Simulation summary

Zr2IrGa2 [P4/mbm] by r2SCAN -> ε′(633 nm) 7.3, imaginary permittivity ε″ at 633 nm 19
GaFeRh2 [P4/mmm] by r2SCAN -> ε′(633 nm) 6.5, imaginary permittivity ε″ at 633 nm 32
Ga4Pd2RhCa [R-3m] by r2SCAN -> ε′(633 nm) -3.2, imaginary permittivity ε″ at 633 nm 12
Zn3Au2Ag3 [Pmmm] by r2SCAN -> ε′(633 nm) -15, imaginary permittivity ε″ at 633 nm 7.9
In3CuPd2La3 [P-62m] by r2SCAN -> ε′(633 nm) -2.0, imaginary permittivity ε″ at 633 nm 20
CaPdPtIn2 [P4/nmm] by r2SCAN -> ε′(633 nm) -12, imaginary permittivity ε″ at 633 nm 12
Co4Hf5 [C2/m] by r2SCAN -> ε′(633 nm) -0.10, imaginary permittivity ε″ at 633 nm 26
D03 Ta3W [Fm-3m] by r2SCAN -> ε′(633 nm) -0.22, imaginary permittivity ε″ at 633 nm 13
Sc6PtSe3S2 [C2/m] by r2SCAN -> ε′(633 nm) -2.3, imaginary permittivity ε″ at 633 nm 8.1
Hf2La3N6 [I4/mmm] by r2SCAN -> ε′(633 nm) 7.4, imaginary permittivity ε″ at 633 nm 2.2
Ag10LaSr [Pmmm] by r2SCAN -> ε′(633 nm) -11, imaginary permittivity ε″ at 633 nm 9.4
RhLaCa [R-3m] by r²SCAN+rVV10 -> ε′(633 nm) -1.1, imaginary permittivity ε″ at 633 nm 14
double perovskite OsCaBa2O6 by r2SCAN -> ε′(633 nm) 5.4, imaginary permittivity ε″ at 633 nm 0.10
CaSnBi [Cmcm] by r²SCAN+rVV10 -> ε′(633 nm) -13, imaginary permittivity ε″ at 633 nm 20
Ag3TeSe2 [C2/m] by r²SCAN+rVV10 -> ε′(633 nm) 3.7, imaginary permittivity ε″ at 633 nm 8.3
NbHfN [P4/nmm] by r2SCAN -> ε′(633 nm) -8.6, imaginary permittivity ε″ at 633 nm 13
MoPbRbO5 [C2/c] by r2SCAN -> ε′(633 nm) 2.8, imaginary permittivity ε″ at 633 nm 0.07
elemental phosphorus [Imma] by r2SCAN -> ε′(633 nm) 7.5, imaginary permittivity ε″ at 633 nm 36
Al9Ir3Hf2 [Cmcm] by r2SCAN -> ε′(633 nm) 16, imaginary permittivity ε″ at 633 nm 29
Y2Ir4CuGa3 [P-4m2] by r2SCAN -> ε′(633 nm) -1.7, imaginary permittivity ε″ at 633 nm 21
ZnAg2MgBa [Imm2] by r2SCAN -> ε′(633 nm) -11, imaginary permittivity ε″ at 633 nm 9.8
Bi2Ga2Zr5 [Cmce] by r2SCAN -> ε′(633 nm) 4.1, imaginary permittivity ε″ at 633 nm 16
Sr4AlSb4 [P42/nmc] by r²SCAN+rVV10 -> ε′(633 nm) 8.8, imaginary permittivity ε″ at 633 nm 4.0
Y6P5F [C2/m] by r2SCAN -> ε′(633 nm) 7.6, imaginary permittivity ε″ at 633 nm 3.0
Rh2Sr2Si [C2/c] by r2SCAN -> ε′(633 nm) 0.17, imaginary permittivity ε″ at 633 nm 17
Al2ZnAgMg [I4mm] by r2SCAN -> ε′(633 nm) -1.5, imaginary permittivity ε″ at 633 nm 30
CuIrNiSr [R3m] by r2SCAN -> ε′(633 nm) 5.6, imaginary permittivity ε″ at 633 nm 20
Ga2Pd7Ca3 [R-3m] by r2SCAN -> ε′(633 nm) -6.8, imaginary permittivity ε″ at 633 nm 17
ZnSiP [C2/m] by r2SCAN -> ε′(633 nm) 15, imaginary permittivity ε″ at 633 nm 2.3
Zr4Ni [P-1] by r2SCAN -> ε′(633 nm) -4.5, imaginary permittivity ε″ at 633 nm 25
Mo5W2V [I4/mmm] by r2SCAN -> ε′(633 nm) -2.4, imaginary permittivity ε″ at 633 nm 28
AlZnAu2Ba [I-4m2] by r2SCAN -> ε′(633 nm) -11, imaginary permittivity ε″ at 633 nm 20